Compound, Space group, Functional, Result
tetragonal Mg-In-Al compound Mg₁₄InAl, "P4/mmm, #123", DFT-r2SCAN, bulk modulus 42 GPa
Ni4Pt3Zn, Pmma, DFT-r2SCAN, nearest neighbours (Ni–Pt) 2.54 Å; nearest neighbours (Ni–Zn) 2.61 Å